monoclinic Rb2NaInI4 [P2/m] ((100) biaxial strain, ε = -1.5%) was studied in GGA-PBEsol, where its ΔE vs. the undeformed cell equals 0.906 meV per atom and its average in-plane stress (tensile positive) equals -0.231 GPa.
rhombohedral MgZn2In2O6 [R3m] was studied in MACE-MPA-0 (machine-learned potential), where its formation energy from the elements equals -1.80 eV per atom.
Within PET-OMAD-S (machine-learned potential), orthorhombic Mg2Cd2SeTe3 [Fmm2] is found to have a volume per atom of 32.0 Å³ per atom.
Within r²SCAN, VMoPt4 [Pmmm] (on the lattice of NbMoPt4) is found to have a lowest ω_opt(Γ) (< 0 if imaginary) of 64.35 cm-1.
Within r²SCAN, tetragonal MgAg2Zn [P4/mmm] is found to have a calculated density of 7.627 g/cc, an average distance from each atom to its closest neighbor of 2.792 Å, a cell parameter a of 4.391 Å, a c of 3.448 Å and an avg. NN distance at the Ag site (12 neighbors) of 2.896 Å.
Within HSE, rhombohedral Sn2Zn2SeTe3 [R3m] (remark: doubtful: it includes the strain energy of another functional's geometry) is found to have a formation energy from the elements of -0.31 eV per atom.
Rb4OBr2 [I4/mmm] was studied in r²SCAN, where its lowest ω_opt(Γ) (< 0 if imaginary) equals 27.60 cm-1.
Within GGA-PBEsol, Zn6TiO8 [Fm-3m] (-0.75% uniaxial strain along [111]) is found to have a static dielectric constant of 29.8.
Within PET-OMAD-S (machine-learned potential), rhombohedral Na4CdN2 [R-3m] is found to have a stiffness matrix element C44 of 23.14 GPa, a νH of 0.264, an aggregate compressional wave velocity VP of 4.550 km/s, a vt (polycrystal) of 2.577 km/s and a θD from elastic constants of 329.7 K.
8H-ZnS [P6_3mc] ((11-20) in-plane biaxial strain of +1.6%, no out-of-plane cell relaxation) was studied in TM, where its calculated VBM–CBM gap equals 2.10 eV. Experimentally, unstrained ZnS (8H, P63mc) has a band gap of 3.83 eV.
tetragonal RuGe2 [I4/mcm] was studied in HISS, where its volume per atom equals 15.0 Å³ per atom.
Within HSEsol, rhombohedral Zr2InN [R3m] is found to have a calculated VBM–CBM gap of 0.00 eV.
Within HSE, rhombohedral NaScO2 [R-3m] (at p = 12 GPa) is found to have a volume per atom of 14.7 Å³ per atom.
Within r2SCAN+SOC, Cu2ZnGeTe4 [I-4] is found to have a formation energy from the elements of -0.23 eV per atom.
rhombohedral Cs2AuCl [R3m] was studied in GGA-PBEsol, where its volume per atom equals 42.4 Å³ per atom.
Within GGA-PBEsol, trigonal CsNaMoCl6 [P312] ((0001) in-plane biaxial strain of +2.4%, no out-of-plane cell relaxation) (remark: without LO-TO splitting) is found to have a top zone-centre optical mode of 322 cm-1.